Q: What does r2SCAN meta-GGA give for the orthorhombic O2 Zn1 Zr4(001) surface in Cmcm, no. 63?
A: The WF is 3.13 eV.

Task: estimate the r2SCAN+rVV10 result for the orthorhombic In1 O2 Sc3(011) surface in Pmmn, no. 59.
Answer: WF 3.72 eV

Q: What does r2SCAN meta-GGA give for the (113) surface of Zr3NiGa3 in C2/m (no spin)?
A: The WF is 4.29 eV.

Q: What does r2SCAN meta-GGA give for the orthorhombic B6 Ta2 Ti3(131) surface in Cmmm, no. 65?
A: The WF is 4.26 eV.

Task: estimate the r2SCAN meta-GGA result for the cubic Al3 Ga1(211) surface in Pm-3m, no. 221.
Answer: WF 4.26 eV

Task: estimate the r2SCAN+rVV10 result for the trigonal N2 Sc1 Ti2(01-11) surface in P-3m1, no. 164.
Answer: WF 3.08 eV

Task: estimate the r2SCAN meta-GGA result for the tetragonal Ru1 V2(103) surface in I4/mmm, no. 139.
Answer: WF 4.67 eV

Task: estimate the RPBE result for the hexagonal PtSn(20-21) surface.
Answer: WF 4.33 eV

Q: What does r2SCAN+rVV10 give for the hexagonal Cs3 K1(10-13) surface in P6_3/mmc, no. 194?
A: The WF is 2.12 eV.

Q: What does r2SCAN meta-GGA give for the tetragonal B2 Fe3(201) surface in P4/mbm, no. 127?
A: The WF is 5.01 eV.

Q: What does r2SCAN meta-GGA give for the tetragonal Al8 Mn4 Th1(001) surface in I4/mmm, no. 139?
A: The WF is 3.60 eV.

Task: estimate the r2SCAN meta-GGA result for the (211) surface of Sc2Ni2Sn in P4/mbm (no spin).
Answer: WF 3.83 eV

Task: estimate the r2SCAN meta-GGA result for the tetragonal As2 Cu1 Y1(112) surface in P4/nmm, no. 129.
Answer: WF 4.26 eV

Task: estimate the r2SCAN meta-GGA result for the monoclinic O5 Ru2(100) surface in C2/c, no. 15.
Answer: WF 6.72 eV

Task: estimate the r2SCAN meta-GGA result for the D022 NbPd3(114) surface.
Answer: WF 4.53 eV

Q: What does r2SCAN meta-GGA give for the orthorhombic Ag1 Sr1(201) surface in Pnma, no. 62?
A: The WF is 2.39 eV.

Task: estimate the DFT (PBEsol) result for the orthorhombic La2 Sb1 Sn1(111) surface in Cmcm, no. 63.
Answer: WF 3.56 eV

Task: estimate the r2SCAN meta-GGA result for the trigonal C3 Nb1 Ti2(01-12) surface in P-3m1, no. 164.
Answer: WF 3.93 eV

Q: What does DFT (PBEsol) give for the tetragonal La1 Sb1 Sc1(001) surface in I4/mmm, no. 139?
A: The WF is 2.50 eV.

Task: estimate the r2SCAN meta-GGA result for the hcp Sc(11-20) surface in P6_3/mmc, no. 194.
Answer: WF 3.19 eV
As measured, Sc (hcp, P63/mmc) has a work function of 3.5 eV.

Q: What does r2SCAN meta-GGA give for the orthorhombic Au1 Si1(310) surface in Cmcm, no. 63?
A: The WF is 4.63 eV.

Q: What does r2SCAN meta-GGA give for the tetragonal Cu2 Ga1 Pt1(110) surface in P4/mmm, no. 123?
A: The WF is 4.90 eV.

Task: estimate the r2SCAN meta-GGA result for the tetragonal Hf1 Nb1 Si1(112) surface in P4/nmm, no. 129.
Answer: WF 3.96 eV

Q: What does r2SCAN meta-GGA give for the hexagonal Ac1 Ca1 In1(21-30) surface in P6_3/mmc, no. 194?
A: The WF is 3.08 eV.